At the r2SCAN on r2SCAN+rVV10 geometries level, a surface Al atom (bonded to 3 O, and to Cl of the adsorbate; 0.4 Å above the adsorbate-free surface's top heavy atom) beside intact adsorbed AlMe2Cl on pristine α-Al₂O₃(0001) (adsorption density 0.73 nm⁻²) shows a ground-state q_Bader(Al) of 2.46 e and a final-state partial charge on Al from Bader analysis, including the charge of the core hole of 2.88 e.